LaVOSe2(010) in C2/m (7.8 Å film) was studied in SevenNet-l3i5 (machine-learned potential), where its γ_surf equals 0.56 J/m^2. A free-standing 2D crystal of BiSbSeTe2 in Cm (1 layer) was studied in r2SCAN+D4, where its computed band-gap energy equals 0.87 eV. Fr2PdBr6 in Fm-3m was studied in PBEsol, where its Poisson's ratio (Hill) equals 0.266, its longitudinal sound speed in the polycrystalline material equals 1.818 km/s, its aggregate shear-wave velocity VS equals 1.027 km/s and its θD from elastic constants equals 104.7 K. Within mBEEF, Sc2MnCo2Al in C2/m (remark: doubtful: it includes the strain energy of another functional's geometry) is found to have a ΔHf of -0.36 eV per atom.